| crystal | symmetry | case | theory | remark | result |
|---|---|---|---|---|---|
| CrCo | Pmma | (0 0 1) facet, 17.2 Å film | r2SCAN+rVV10 | doubtful: it includes the strain energy of another functional's geometry | surface energy 3.52 J/m2 |
| IrGaGe2 | Cmcm | - | MACE-MPA-0 (machine-learned potential) | - | formation energy -0.24 eV/atom |
| TiSnSSe3 | P3m1 | neutral Sn vacancy (next to 3 S and 3 Se), 36-atom cell, from the pure elements | rVV10 | - | formation energy 1.68 eV |
| Y3ScO | Pm-3m | neutral scandium vacancy (VSc), 35-atom cell | DFT-r2SCAN | - | mean outward shift of the defect site's first shell of neighbours 0.016 Å; largest shift of a host atom 0.082 Å |